Simulation summary

| Compound | Symmetry | Case | Functional | DOS within ~0.4 eV of E_F [states/eV per atom] |
|---|---|---|---|---|
| IrNiGe2Si2 | R-3m | neutral Ni vacancy, 24-atom cell | HSE06 | 0.225 |